Simulation summary

## NaAuS2 (space group P4/mbm)
PBEsol results
remark: without LO-TO splitting
top zone-centre optical mode: 330 cm-1

## TaCu3 (space group Pm-3m), in the unit cell of VCu3
EV93 results
average DOS within approximately ±0.2 eV of the Fermi level: 1.393 states/eV per atom
average Fermi velocity: 2.440 10⁵ m/s

## KAcTe2 (space group P63/mmc)
r²SCAN+D4+SOC results
V/N: 41.4 Å³ per atom

## ScRu2P2 (space group I4/mmm)
HSE06 results
compression modulus: 211 GPa

## Ga6PAs2Sb3 (space group P3m1)
PET-MAD-S 1.6 (machine-learned potential) results
formation energy per atom: -0.30 eV per atom

## Hf4PdGa (space group I422)
HISS results
average DOS within approximately ±0.2 eV of the Fermi level: 0.618 states/eV per atom

## Ti4NiCu (space group P4/mmm)
PET-OMat-S (machine-learned potential) results
formation energy per atom: -0.22 eV per atom

## AuTaO3 (space group R-3c)
DD-RSH-CAM results
calculated VBM–CBM gap: 2.64 eV

## K2YBiS4 (space group P2/m)
HISS+SOC results
remark: doubtful
harmonic mean of the directional hole effective masses: 0.621 m0

## TlInTi2O7 (space group C2)
N12 results
remark: doubtful: it includes the strain energy of another functional's geometry
formation energy per atom: -2.12 eV per atom

## CuIn (space group P63/mmc)
MACE-MPA-0 (machine-learned potential) results
remark: without LO-TO splitting
top zone-centre optical mode: 206 cm-1

## Rh2PtCuAl4 (space group C222)
PBEsol results
formation energy per atom: -0.85 eV per atom